## orthorhombic YIrGe (Pnma), (210) surface plane
r2SCAN+rVV10 results
electron work function: 3.6 eV

## tetragonal ScZnGa2 (P4/mmm), (110) surface plane
DFT (LDA) results
electron work function: 4.2 eV

## tetragonal Ta3Ge2 (P4/mbm), (211) surface plane
DFT-PBEsol results
electron work function: 4.3 eV

## tetragonal Lu2NiAg (P4/mmm), (110) surface plane, spin-restricted
DFT-r2SCAN results
electron work function: 3.4 eV

## hexagonal ThFe3Al2 (P6/mmm), (30-31) surface plane
DFT-r2SCAN results
electron work function: 3.8 eV

## orthorhombic Ba3Au4Sb4 (Immm), (011) surface plane
r2SCAN+rVV10 results
electron work function: 2.6 eV

## tetragonal ScPd4Au4 (I4/mmm), (110) surface plane
DFT-r2SCAN results
electron work function: 4.9 eV

## orthorhombic Y4HgSe2 (Cmcm), (023) surface plane
r2SCAN+rVV10 results
electron work function: 3.2 eV